Computed values

According to r2SCAN+rVV10, MeSH adsorbed on Si(100)-(2×1), with one Cl on each dimer atom (molecular adsorption, coverage 0.85 nm⁻²) (remark: not checked against measurements) has an adsorption energy, negative when adsorption is favourable of -0.23 eV.
According to r2SCAN+rVV10, a C atom (bonded to 3 H and S) of intact adsorbed MeSH on dried amorphous SiO2 surface with strained, exposed Si and a free OH density of 1.4 nm⁻² (adsorbed at an areal density of 0.69/nm²) (remark: one small patch, and a learned potential made the glass; the surface is metastable, as it has a lower form) has an interatomic distance between bonded C and H atoms of 1.09 Å, an interatomic distance between bonded C and S atoms of 1.81 Å and a height h above the top non-H atom of the adsorbate-free slab of 0.8 Å.
At the DFT-HSE06 level, wurtzite AlN with Mg on 12.5% of the cation sites and compensating vacancies on 4.17% of the N sites (no applied stress, one SQS realization with cell contents Al42Mg6N46, uniformly poled (one domain)) (remark: not checked against measurements) shows an e33 of 1.68 C/m², an e31 of -0.59 C/m², an e15 of -0.35 C/m² and an effective piezoelectric stress coefficient e31,f of a clamped film of -1.18 C/m².
According to r2SCAN-D4//ωB97X-D3(BJ), the gas-phase dissociative ionization e⁻ + Sn(vinyl)4 → Sn(vinyl)3 + C2H3⁺ + 2 e⁻ (remark: not checked against measurements) has a 0 K thermochemical threshold energy of 11.67 eV.
At the DFT-PBEsol level, the band of the rock of CH3 bonded to N (the 3rd highest in wavenumber of 3 such; 6 modes per cell) at the reacting site after the step O-H* + Hf(NMe2)4 → O-Hf(NMe2)3* + HNMe2 on Ge(100)-2×1 saturated with one OH and one H per dimer (OH groups aligned on one side of the row) (slab model with a cell area of 1.3 nm²) (remark: not checked against measurements; the product may have lower forms; rough, from few k-points) shows an integrated IR absorption intensity per cell, summed over both in-plane polarisations of 15 km/mol.
According to DFT-PBEsol, layered hexagonal GaN (constrained planar) with 16.7% of the cations replaced by Sc in complete columns along the c axis (fully relaxed Ga40Sc8N48 supercell) has an a-axis length of 3.383 Å and a lattice parameter c of 4.601 Å.
At the ωB97M-V//ωB97X-D3(BJ) level, the gas-phase dissociation SnCl3(acac)⁻ → SnCl3 + acac⁻ (acac: acetylacetonato) (remark: not checked against measurements) shows an E_diss at 0 K of 2.37 eV.
At the DD-RSH-CAM level, the Sc_La defect in hexagonal La2O3 (P-3m1) shows a lowest stable net charge of -2 e.